Computed values

We ran r2SCAN+rVV10 on KTiPSe₅ in C2/m, monoclinic and found that its density is 3.87 g/cc, its formation energy ΔE_cp relative to the most competing phases is -8 meV per atom and its atomization energy per atom is 3.75 eV/atom.

When Ba₅Ca₃Nb₉O₂₇ in Cmm2, orthorhombic is calculated with r2SCAN meta-GGA, the density is 5.79 g/cc, the formation energy ΔE_cp relative to the most competing phases is 44 meV per atom, the atomization energy per atom is 6.52 eV/atom and the DOS(E_F) is 0.24 per eV per atom.

When Au₂Cd₂In in P-3m1, trigonal (treated as non-magnetic) is calculated with r2SCAN meta-GGA, the density is 11.35 g/cc, the atomization energy per atom is 2.52 eV/atom and the DOS(E_F) is 0.238 per eV per atom.

We ran r2SCAN+rVV10 on Zn₃AlAsTe₃ in R3m, rhombohedral and found that its density is 5.28 g/cc, its formation energy ΔE_cp relative to the most competing phases is 53 meV per atom and its atomization energy per atom is 2.92 eV/atom.

When strontianite (SrCO₃) in Pnma, orthorhombic is calculated with r2SCAN meta-GGA, the density is 3.80 g/cc, the formation energy ΔE_cp relative to the most competing phases is -455 meV per atom and the atomization energy per atom is 6.05 eV/atom. Experimentally, it has a density of 3.7 g/cm³ (strontianite, 298 K).

We ran r2SCAN meta-GGA on ScTaTcCo in F-43m, cubic and found that its density is 10.28 g/cc, its formation energy ΔE_cp relative to the most competing phases is 105 meV per atom, its atomization energy per atom is 6.08 eV/atom and its DOS(E_F) is 0.33 per eV per atom.

We ran r2SCAN meta-GGA on Ti₂BeAlB in Immm, orthorhombic and found that its density is 3.88 g/cc, its formation energy ΔE_cp relative to the most competing phases is 19 meV per atom, its atomization energy per atom is 5.16 eV/atom and its DOS(E_F) is 0.36 per eV per atom.

When BiSbSe₂S in R3m, rhombohedral is calculated with r2SCAN+rVV10, the density is 6.38 g/cc, the formation energy ΔE_cp relative to the most competing phases is 18 meV per atom and the atomization energy per atom is 3.12 eV/atom.